Computed values

formula & space group & case & method & direction-averaged surface stress (tensile positive) [N/m] \\
\hline
La$_2$ZnTiO$_6$ (lanthanum zinc titanate) & P2$_1$/c & (010)-oriented surface, outermost layer O, subsurface O and La & r²SCAN & 1.1 \\
Hf6N5 & C2/m & (131) surface, ending in Hf6N5 over Hf6N5 & r²SCAN & 4.1 \\
SrCu4Sn2 & I4/mcm & (101) surface, ending in Cu over Sn & r²SCAN & 1.3 \\
NiPt3 & P63/mmc & (0001) surface, ending in NiPt3 over NiPt3 & r²SCAN & 3.7 \\
intermetallic Zr$_3$Pt$_4$(14-50) surface & R-3 & outermost layer Pt, subsurface Zr & r²SCAN & 3.2 \\
intermetallic MgHg$_2$(110) surface & I4/mmm & outermost layer MgHg$_2$, subsurface MgHg$_2$ & r²SCAN & 1.3 \\
cesium mercury chloride (CsHg$_5$Cl$_{11}$) & C2/m & (010)-oriented surface, outermost layer 2 Cl, subsurface 2 Hg & r2SCAN+rVV10 & 0.1 \\
AsIn$_2$Sb(112) surface & P-4m2 & outermost layer AsIn2Sb, subsurface AsIn2Sb & r2SCAN+rVV10 & 0.5 \\
strontium lanthanum copper silicide (SrLaCu$_2$Si$_2$) & P-3m1 & (01-12)-oriented surface, outermost layer Cu, subsurface Si & r²SCAN & 0.4 \\
CaCu4P2 & P42/mnm & (211) surface, ending in Cu over CuP & r²SCAN & 1.1 \\
barium lanthanum zinc germanide (BaLaZn$_2$Ge$_2$) & P-3m1 & (10-10)-oriented surface, outermost layer a half layer of BaLa, subsurface ZnGe & r²SCAN & 0.7 \\
Br$_2$Hg$_2$S$_2$Sn(100) surface & P2$_1$/c & outermost layer Br, subsurface Hg & r2SCAN+rVV10 & 0.4 \\